First-principles data

[HSE] CsRbInBr5 in Pmmm (remark: doubtful: the cell and its end members may not have kept one structure): Cs2InBr5–Rb2InBr5 mixing energy (P4/mmm endmembers as reference) = 0.110 meV per atom